Simulation summary

Co3Ag intermetallic (space group I4/mmm), (100) facet, 3.7 Å thick film | MACE-MPA-0 (machine-learned potential) | surface energy: 1.40 J/m²
zirconium (Zr) (space group Cmcm), calcium at a substitutional site (Ca(Zr)), 12.5% Ca doping, -1.5% biaxial strain in the (10-10) plane | DFT (PBE) | cell parameter a: 3.174 Å | unit-cell edge length b: 5.816 Å | c lattice constant: 5.096 Å | ⟨d⟩ from the doped site to its 12 NNs: 3.235 Å | change in cell volume per atom: 2.250 %
AsBiGaIn(11-20) slab (space group R3m), 4.5 Å thick film | DFT (PBEsol) | EA: 3.56 eV
GeSb2Se2Te2 (space group R-3m) | DFT (PBEsol) | lowest optical phonon frequency at Γ (imaginary shown as negative): 32.64 cm-1
Al2AsSb(11-20) slab (space group R3m), 8.4 Å thick film | optB88-vdW (remark: doubtful: it includes the strain energy of another functional's geometry) | surface energy: 0.70 J/m²
Ir3Pt intermetallic (space group Pmmn), (010) facet, 3.8 Å thick film | DFT (PBEsol) | work function φ: 5.87 eV
germanium carbide (GeC), neutral carbon vacancy (V(C)) in a sheet, supercell size: 32 atoms | DFT (PBEsol) (remark: doubtful) | EA: 4.35 eV
Fe2As (space group P4/nmm) | DFT (PBEsol) | near-Fermi-level density of states (DOS, window half-width ≈ 0.4 eV): 0.998 states/eV per atom | electron spin polarization in an energy window around EF: -54.14 % | largest on-site spin moment: 2.174 μB [experimental value: ordered moment 1.28 μB (for Fe, 290 K, Fe I site)]
BrPV (space group P3m1), two-dimensional crystal, 3 ML | DFT-LDA (remark: doubtful) | work function φ: 5.21 eV
BiSbTe3, two-dimensional crystal | HSE06@PBE | computed largest energy gap near the Fermi level: 1.191 eV | computed HOMO-LUMO energy gap ΔEHL: 1.191 eV
Al2SSe, two-dimensional crystal | TPSS | E_vac − E_VBM: 6.17 eV
wurtzite gallium arsenide(10-10) slab, 3.4 Å thick film | GLLB-SC | computed minimum direct energy gap: 3.071 eV [experimental value: bulk GaAs (zincblende, F-43m): band gap 1.43 eV]